Simulation summary

| Compound | Symmetry | Theory | Result |
|---|---|---|---|
| hexagonal InW2N3 | P-6m2 | r²SCAN | bulk elastic modulus 245 GPa |
| CsPb26Se26F | Fm-3m | HSEsol | magnetization M 0.00 μ_B/atom |